First-principles data

Crystal, Symmetry, Case, Method, Cleavage energy [J/m²]
BN, Fmm2, "sheet, 2 layers", DFT (LDA), 0.17
TlGaTeS, "R3m, no. 160", "ultrathin sheet, 4 monolayers", PBEsol+D3(BJ)-ATM, 0.50
BiSbSe3, "R3m, no. 160", "ultrathin sheet, 3 monolayers", PBE+D3(BJ), 0.42
rhombohedral CrCl3, R-3, "sheet, 2 layers", DFT (LDA), 0.18
rhombohedral MoS2, -, "ultrathin sheet, 1-layer slab", DFT (LDA), 0.21
Hf3SnSe8, "P-3m1, no. 164", "ultrathin sheet, 1-layer slab", DFT (LDA), 0.29
Bi2SSe2, R-3m, "sheet, 2 layers", SevenNet-l3i5+D3(BJ) (machine-learned potential), 0.40
SiH, "P-3m1, no. 164", "ultrathin sheet, 2 monolayers", r2SCAN+D3(BJ), 0.17
ordered In0.25Ga0.75Se, "Cm, no. 8", "ultrathin sheet, 2 monolayers", SevenNet-0+D3(BJ) (machine-learned potential), 0.30
MoAsBr, R3m, "sheet, 4 layers", PBE+D3(BJ), 0.96
BiSbTe3, "C2/m, no. 12", "ultrathin sheet, 1-layer slab", MACE-MPA-0+D3(BJ) (machine-learned potential), 0.49
WMoS3Se, Cm, "sheet, 2 layers", r2SCAN+D3(BJ), 0.48
ordered BiBr1.5I1.5, "Cm, no. 8", "ultrathin sheet, 1-layer slab", MACE-MPA-0+D3(BJ) (machine-learned potential), 0.16
3R-WS2, R3m, "sheet, 5 layers", rev-vdW-DF2, 0.43
BaSnF4, P4/nmm, "sheet, 2 layers", PET-OMat-S+D3(BJ) (machine-learned potential), 0.29
ordered Bi2S1.5Te1.5, "C2/m, no. 12", "ultrathin sheet, 1-layer slab", MACE-MPA-0+D3(BJ) (machine-learned potential), 0.35
Cd3Br4Cl2, "P-1, no. 2", "ultrathin sheet, 2 monolayers", rev-vdW-DF2, 0.20
rhombohedral Bi2Se3, -, "ultrathin sheet, 3 monolayers", MACE-MPA-0+D3(BJ) (machine-learned potential), 0.37
AgBP2S6, "C2, no. 5", "ultrathin sheet, 1-layer slab", r2SCAN+rVV10, 0.23
ZrSn2S6, "C2/m, no. 12", "ultrathin sheet, 1-layer slab", rev-vdW-DF2, 0.29
ordered In0.5Ga0.5Se, "R3m, no. 160", "ultrathin sheet, 1-layer slab", r2SCAN+D3(BJ), 0.26
InTe, "P-6m2, no. 187", "ultrathin sheet, 2 monolayers", PET-MAD-S 1.6+D3(BJ) (machine-learned potential), 0.29
TiS2, "P-3m1, no. 164", "ultrathin sheet, 4 monolayers", PBE+D3(BJ), 0.57
InAlS3, Cm, "sheet, 3 layers", PET-OMat-S+D3(BJ) (machine-learned potential), 0.34